Calculated properties

- Hf3CuZn2 [P4/mmm]: hybrid DFT (HSE06) second-order elastic constant C33 147.1 GPa, second-order elastic constant C44 79.14 GPa, Voigt-Reuss-Hill Poisson ratio ν_VRH 0.331, polycrystalline longitudinal sound velocity 4.008 km s⁻¹, S-wave velocity of the polycrystalline material 2.015 km s⁻¹, Θ_D (elastic) 258.1 K
- YNiInSi2 [I-4m2]: DFT (PBEsol) second-order elastic constant C33 175.6 GPa, second-order elastic constant C44 11.51 GPa, Voigt-Reuss-Hill Poisson ratio ν_VRH 0.384, polycrystalline longitudinal sound velocity 4.889 km s⁻¹, S-wave velocity of the polycrystalline material 2.125 km s⁻¹, Θ_D (elastic) 276.9 K